r2SCAN+rVV10 with HSE06 band edges predicts that the cubic Ge(111)/cubic C(111) heterojunction, lattice match 2 has a conduction offset (film less substrate) of -2.93 eV.